Calculated properties

MnFe5Co (space group Cm)
functional: SevenNet-l3i5 (machine-learned potential)
remark: without LO-TO splitting
top optical phonon: 256 cm-1

Sr₂HfTiO₆ (space group Fm3̄m)
functional: DFT-PBE
mean electron mass: 0.65 m_e